According to scalar-relativistic ωB97M-V, a pair of neutral Se and Rb atoms in vacuum (lowest potential curve found, separated-atom asymptote set to zero) (remark: not checked against measurements) has a pair interaction energy at an interatomic distance of 0.3 Å of 8080.7 eV, a pair interaction energy at an interatomic distance of 0.35 Å of 5460.1 eV, a pair interaction energy at an interatomic distance of 0.4 Å of 3797.7 eV, a pair interaction energy at an interatomic distance of 0.45 Å of 2712.0 eV, a pair interaction energy at an interatomic distance of 0.5 Å of 2006.8 eV and a pair interaction energy at an interatomic distance of 0.6 Å of 1116.4 eV.

At the RPBE//rev-vdW-DF2 level, cyclo-CH2CH2CH2CH2CH2CH2CH2CH adsorbed on Ru(0001) (remark: the same calculation in rev-vdW-DF2 missed its lab check) shows a formation energy relative to CH4(g) and H2(g) of 8.18 eV.

According to PBE0-D3(BJ)//ωB97X-D3(BJ), the gas-phase dissociation Hf(OEt)4 → Hf(OEt)3 + OEt (remark: not checked against measurements; a structure keeps a stray imaginary mode) has a 0 K bond dissociation energy of 4.85 eV.

At the scalar-relativistic r²SCAN level, a pair of neutral Li and Mg atoms in vacuum (lowest electronic state found, classical scattering, repulsive part of the potential, Mg projectile on a stationary Li target, lab-frame energy) (remark: not checked against measurements) shows a nuclear stopping cross section per target atom at a projectile energy of 450 eV of 203 eV Å², a nuclear stopping cross section per target atom at a projectile energy of 1351 eV of 276 eV Å², a nuclear stopping cross section per target atom at a projectile energy of 4502 eV of 286 eV Å² and a nuclear stopping cross section per target atom at a projectile energy of 13506 eV of 260 eV Å².